DFT results

FeNi₄Cu₂ (C2/m, no. 12) / PET-OMat-S (machine-learned potential) / enthalpy of formation: 0.00 eV atom⁻¹
Co₃Pt₂Fe₃ (R-3m, no. 166) / HSE06 / enthalpy of formation: -0.36 eV atom⁻¹
In₃Ga₅P₅As₃ (Pmm2, no. 25) / PBEsol / enthalpy of formation: -0.28 eV atom⁻¹
AcLaTl₂Te₃Se (Cm, no. 8), Cm order with 50% unlike pairs / PBEsol / enthalpy of formation: -1.14 eV atom⁻¹
YbBi₂O₄I (P4/mmm, no. 123) / optPBE-vdW / enthalpy of formation: -1.82 eV atom⁻¹
TiW₂Al₅ (P4/mmm, no. 123) / PET-MAD-S 1.6 (machine-learned potential) / enthalpy of formation: -0.20 eV atom⁻¹
AgBaCoH₆ (F-43m, no. 216) / MACE-MPA-0 (machine-learned potential) / enthalpy of formation: -0.18 eV atom⁻¹
TaTiVWS₈ (P2/m, no. 10) / rev-vdW-DF2 / enthalpy of formation: -1.09 eV atom⁻¹
VMo₂C₂ (R-3m, no. 166) / SCAN+rVV10 (remark: doubtful: it includes the strain energy of another functional's geometry) / enthalpy of formation: -0.26 eV atom⁻¹
BaYLiSe₃ (P2₁/m, no. 11) / AM05 (remark: doubtful: it includes the strain energy of another functional's geometry) / enthalpy of formation: -1.81 eV atom⁻¹
Zr5S4Se6 (P3m1) / PET-OMat-S (machine-learned potential) (remark: doubtful: it includes the strain energy of another functional's geometry) / enthalpy of formation: -1.43 eV atom⁻¹
RbKNaSb (P-3m1, no. 164) / LDA / enthalpy of formation: -0.47 eV atom⁻¹